First-principles data

amorphous SiO2 with 4.1 OH per nm², carrying the product of O-H* + Mo(cht)(CO)3 → O-Mo(CO)3(cht·H)*, reaction Mo(CO)3(cht·H)* + H2 → MoH(CO)3(cht·H)* + H* (with that H on an atom that held the fragment), 1.45 nm² cell
functional: ωB97M-V//r2SCAN+rVV10
remark: not checked against measurements; a product has no bond to the surface, and might desorb; one patch of a glass that a learned potential made; other bonds change too; the reference surface relaxed to a lower form; the slab has a lower form
adsorbed-product state energy with respect to the isolated reactants: 0.06 eV

dimer-reconstructed Si(100)-(2×1) surface with each dimer atom capped by one Br, etch step (*Si)2(*SiBr)SiBr + HBr(g) → (*Si)(*SiBr)SiBr2 + *SiH (HBr breaking the Si-Si back bond), lateral cell area of 1.18 nm²
functional: HSE06-D3(BJ)//r2SCAN+rVV10
remark: not checked against measurements
binding energy of the reactant on the surface before reaction (negative if bound): -0.22 eV
best-site reaction energy, ΔE_r, with the separated reactants as the zero of energy: 0.52 eV

fluorinated alpha-Al2O3(0001), 15.3 F/nm², reaction Al* + 3 F* + 2 H(Me2amd)(g) → Al vacancy + AlF(Me2amd)2(g) + 2 HF(g) (Me2amd = N,N'-dimethylacetamidinate) at a top Al atom (originally bonded to 3 O and 3 F), lateral cell area of 1.37 nm²
functional: HSE06-D3(BJ)//r2SCAN+rVV10
remark: r2SCAN+rVV10 missed its lab check on which materials etch
overall energy of reaction per atom etched: 4.67 eV

gas-phase dissociative ionization e⁻ + AlMe(OtBu) → Al(OtBu)⁺ + CH3 + 2 e⁻
functional: r2SCAN-D4//ωB97X-D3(BJ)
remark: not checked against measurements
0 K thermochemical threshold energy: 9.72 eV

gaseous AlH2(SMe), name: dihydrido(methanethiolato)aluminium
functional: binary-encounter-Bethe (BEB) theory on Hartree-Fock orbitals with an ωB97M-V threshold
remark: not checked against measurements
total electron-impact ionization cross section Q_ion(70 eV): 10.5 Å²
total electron-impact ionization cross section Q_ion(100 eV): 9.79 Å²
total electron-impact ionization cross section Q_ion(200 eV): 7.30 Å²
total electron-impact ionization cross section Q_ion(500 eV): 4.08 Å²
total electron-impact ionization cross section Q_ion(1000 eV): 2.42 Å²

amorphous multicomponent oxide with In, Ga and Zn cations in a mole ratio of 2:2:1, In atom (bonded to 6 O; 3.63 Å from the defect) at interstitial H (charge -1; as a hydroxyl; nearest metals Ga at 2.7 Å, In at 2.7 Å, In at 2.8 Å, In at 2.9 Å and In at 3.1 Å)
functional: r²SCAN
remark: not checked against measurements; a learned potential made the glass; metals trap two of the electrons, and in HSE06 such forms are almost never as stable as charge +1; without the cell's charged background, about 0.2 eV higher per unit of positive charge; with the core hole its sign may differ
In 1s binding energy shift in the initial-state approximation, relative to the In mean in the pristine film: 0.15 eV
initial-state In 1s core-level binding energy shift relative to the same atom in the defect-free structure: 0.11 eV

reactant complex of the gas-phase reaction MoH2Cp2 + Si(NH2)3 → MoHCp2 + SiH(NH2)3, doublet; second reactant: a molecular model of a K centre, which is a threefold Si with an unpaired electron; surface modeled: silicon nitride
functional: ωB97X-D3(BJ)
net unpaired spin population on the atoms from the first reactant: 0.97

Sn(NMe2)4 adsorbed on hydroxylated monoclinic ZrO2(-111), with 4.5 bridging OH per nm², coverage 0.75 per nm², intact
functional: r2SCAN+rVV10
remark: a bond of the surface opens
Bader charge on the adsorbate (net, positive for electron loss): 0.04 e
change in vacuum level on adsorption: -0.04 eV

amorphous In-Ga-Zn oxide (In:Ga:Zn = 10:1:1), 6 Zn atoms, defect-free, quenched sample 2
functional: r2SCAN with semicore states
remark: such values missed their lab check; a learned potential made the glass
⁶⁷Zn C_Q magnitude averaged over all sites: 24.2 MHz
mean abs(C_Q) of ⁶⁷Zn (4 sites, Zn–O CN = 4): 24.4 MHz

an interstitial O2 molecule in amorphous InGaZnO4 (cooled at 270 K/ps)
functional: r²SCAN
remark: a learned potential made the glass; not checked against measurements, and a related check on crystals missed
(0/-2) transition level SD over void-adjacent sites: 0.16 eV
(0/-1) transition level SD over void-adjacent sites: 0.24 eV
(-1/-2) transition level SD over void-adjacent sites: 0.23 eV

a-HfO2 slab with 6.7 surface OH per nm², reaction O-H* + HfCp(NMe2)3 → O-Hf(NMe2)3* + CpH (HfCp(NMe2)3 = (cyclopentadienyl)tris(dimethylamido)hafnium), lateral cell area: 1.19 nm²
functional: rev-vdW-DF2//r2SCAN+rVV10
remark: r2SCAN+rVV10 missed its lab check on barriers; a higher saddle may lie on the way; crowded by its periodic images; includes a rearrangement of the surface; one patch of a glass that a learned potential made; other bonds change too
transition-state energy relative to the adsorbed state: 1.00 eV

overall reaction RuO4(g) + 4 CH3OH(g) → Ru(s) + 4 HCHO(g) + 4 H2O(g)
functional: ωB97M-V with measured sublimation enthalpies
remark: this method missed its lab check
ΔH_rxn(298 K): -5.71 eV

Ca-Si co-doped wurtzite AlN with 4.17% Ca and 4.17% Si on the cation sites, relaxed lattice parameters and positions (zero stress), one Al44Ca2Si2N48 SQS, no configurational averaging
functional: LDA
remark: the same calculation in r2SCAN+rVV10 missed its lab check
in-plane optical dielectric constant (perpendicular to c): 4.54
ion-clamped dielectric constant parallel to c: 4.74

amorphous multicomponent oxide with In, Ga and Zn cations in a mole ratio of 1:4:1, O atom (bonded to 2 Ga and 1 Zn; 2.69 Å from the defect) at an O vacancy (charge +2; the missing O was bonded to 1 In and 2 Ga; nearest metals Ga at 1.7 Å, Ga at 2.1 Å, In at 2.8 Å, Zn at 3.0 Å and Ga at 3.4 Å)
functional: HSE06 on r2SCAN geometries
remark: such values missed their lab check; a learned potential made the glass
¹⁷O quadrupole coupling C_Q (eQV_zz/h): 5.13 MHz

step in which adsorbed HCOOH and adsorbed F react to give adsorbed HCOO and adsorbed HF on Mo(110)
functional: r2SCAN+rVV10//rev-vdW-DF2
remark: not checked against measurements
Δ_rE for separately adsorbed species: 0.64 eV

perovskite BaTiO3 with 5 Ca for Ba in 8 formula units, one quasi-random cell, stress-free, space group Pmm2, pseudocubic axes a ≤ b ≤ c
functional: LDA
remark: not checked against measurements; the perovskite cell's tilts and polarity may come from its cation order
avg. ∠M–X–M (X = anion linking MX₆ octahedra): 162.7 degrees

YPt2Si2 (P4/nmm), r2SCAN structure
functional: LAK + Boltzmann transport with a constant mean free path
remark: the same calculation in r2SCAN missed its lab check
ordinary low-field Hall coefficient R_H for B ∥ a at 295 K (negative for electrons): 0.837 ×10⁻¹⁰ m³/C
weak-field ordinary Hall constant at 295 K for a c-axis field (positive if hole-like): 1.35 ×10⁻¹⁰ m³/C
orientation-averaged normal Hall coefficient at 295 K (low field, negative for n-type conduction): 1.01 ×10⁻¹⁰ m³/C

the gas-phase reaction Al(CH3CH(CH2)CH3)2(CH3) → Al(CH3CH(CH2)CH3)2 + CH3
functional: r2SCAN-D4//PBE0-D3(BJ)
remark: not checked against measurements
298 K enthalpy of reaction: 320.3 kJ mol⁻¹

gaseous SF⁺, cation of: sulfur monofluoride
functional: ωB97M-V//ωB97X-D3(BJ)
2S+1 (ground state): 3

hexagonal gallium mononitride, Pt at an interstitial site, defect charge of +2
functional: r²SCAN
average Bader charge of 2 N atoms 3.1 Å from the defect center: -1.59 e
average Bader charge of 2 N atoms 3.3 Å from the defect center: -1.58 e
net Bader charge of one nitrogen atom located 3.4 Å from the centre of the defect: -1.60 e
net Bader charge of one gallium atom located 3.5 Å from the centre of the defect: 1.63 e
net Bader charge of one nitrogen atom located 3.6 Å from the centre of the defect: -1.58 e
net Bader charge of one gallium atom located 4.1 Å from the centre of the defect: 1.61 e

Os (osmium) (P63/mmc), free-standing 0.86 nm thick (0001) film, 4-atomic-layer-thick film
functional: r²SCAN
DOS at E_F: 0.716 states/(eV atom)

w-aluminium nitride, B replacing Al, charge state 0, defect concentration 1×10²⁰ cm⁻³, orientational average
functional: PBEsol (partly with r2SCAN force constants) + T-matrix and Boltzmann transport
remark: the same calculation in r2SCAN missed its lab check
phonon thermal conductivity at room temperature with mean free paths limited to 20 nm by boundary scattering: 30.5 W/mK
phonon thermal conductivity at room temperature with mean free paths limited to 100 nm by boundary scattering: 73.3 W/mK
phonon thermal conductivity at room temperature with mean free paths limited to 1000 nm by boundary scattering: 150 W/mK

a-HfO2/1L-MoS2 heterostructure, O atom (bonded to 2 Hf at 1.97 to 1.98 Å with an angle of 133°; 2.2 Å into the amorphous HfO2 from the interface) in a stack
functional: HSE06 on HSE06+D3(BJ) geometries
remark: one small model of the interface
q_IAO(O) in the ground state: -0.75 e

gas-phase dissociative ionization e⁻ + EtSH → C2H5 + SH⁺ + 2 e⁻, parent molecule: ethanethiol
functional: ωB97M-V//ωB97X-D3(BJ)
remark: not checked against measurements
0 K thermochemical threshold energy: 13.52 eV

a-HfO2/a-InGaZnO4 stack, model's 5 O atoms bonded to two Ga, one In and one Zn in the amorphous InGaZnO4 in a stack
functional: PBEsol on HSE06 geometries
remark: atoms' shifts narrowly missed their lab check; one small model of the interface
average initial-state O 1s core-level shift relative to the mean binding energy inside the amorphous InGaZnO4: 0.22 eV
minimum initial-state ΔBE(O 1s) vs. mean line in the a-InGaZnO4 interior: -0.26 eV
upper end of the range of initial-state O 1s binding-energy shifts from the average line inside the a-InGaZnO4: 0.68 eV

gaseous TiCl3(NHMe), name: trichloro(methylamido)titanium
functional: ωB97M-V without VV10//ωB97X-D3(BJ)
remark: not checked against measurements
static electronic polarizability (α_xx + α_yy + α_zz)/3: 15.2 Å^3

gaseous SiCl, name: chlorosilylidyne radical
functional: ωB97M-V//ωB97X-D3(BJ)
energy of the optimised cation relative to the vertically ionised molecule: -0.13 eV
energy of the relaxed anion relative to the anion at the neutral geometry: -0.16 eV

bare WC(0001), ending in W, inhibitor layer of aniline (bound by aniline → C6H6N* + ½ H2), lateral cell area: 0.88 nm²
functional: rev-vdW-DF2//r2SCAN+rVV10
remark: r2SCAN+rVV10 missed its lab check on layers' densities and losses; another form of the layer is likelier
saturation uptake per unit area, until sites run out or further molecules gain over 2.0 eV less than the first: 3.4 molecules per nm²

β-Si3N4(0001) with 6.0 NH2 and 6.0 NH per nm², after adsorbing 1.3 HF per nm², removal of one surface atom as NH3(g), lateral cell area of 1.50 nm²
functional: RPBE//r2SCAN+rVV10
remark: not checked against measurements; an upper bound
energy of removal at the most favourable site found, using surface ligands where any are needed: 0.14 eV

reaction PH2(a) → PH(a) + H(a) on δ-Ni2Si(100), Ni termination, b < a < c axis convention
functional: harmonic transition-state theory on optB88-vdW//rev-vdW-DF2
remark: the same calculation in rev-vdW-DF2 missed its lab check on barriers
log10 k_f(200 °C) in s⁻¹: 8.6
log10 k_f(300 °C) in s⁻¹: 9.4
log10 k_f(400 °C) in s⁻¹: 10.0
base-10 logarithm of the per-site reverse rate constant in s⁻¹ at 300 °C and unit coverages: 10.7

TiSi2 (titanium disilicide) (Fddd), free-standing 1.21 nm diameter [100] nanowire, crystal axes a, b, c in increasing length, each repeating unit containing 39 atoms as Ti13Si26
functional: PBEsol on rescaled r2SCAN geometries
remark: partly reconstructed from the ideal cut
DOS at E_F: 0.564 states/(eV atom)

gas-phase dissociation AlH2(NEtMe2)⁺ → AlH(NEtMe2)⁺ + H
functional: ωB97M-V//ωB97X-D3(BJ)
remark: not checked against measurements
dissociation energy (T = 0 K): 3.62 eV